Calculated properties

crystal  space group  theory  remark  E_f [eV atom⁻¹]
MgCdZn2O4  Imm2  DFT (LDA)  doubtful: the cells may differ in a second way, such as a distortion that only some of them made, so their differences needn't come from the stated change  -1.84
PbSiF6  R-3  SevenNet-0 (machine-learned potential)  -  -2.87
SrPbPI  Pmm2  PBE+D3(BJ)  -  -0.68
Ca2BiNbO6  Amm2  SevenNet-0 (machine-learned potential)  -  -2.41